First-principles data

We ran r2SCAN+SOC on CuAu-type IrNb ((110) plane strained biaxially by +0.8%) and found that its DOS within ~0.2 eV of EF is 0.805 states/eV per atom and its average vF is 6.059 10⁵ m/s.